DFT results

Mg4PoSe3 (C2/m, no. 12) / DFT (r2SCAN) / elastic shear modulus: 39 GPa / elastic modulus (E): 95 GPa
TaTeSe (Cm, no. 8) / r²SCAN+D4 / elastic shear modulus: 24 GPa / elastic modulus (E): 60 GPa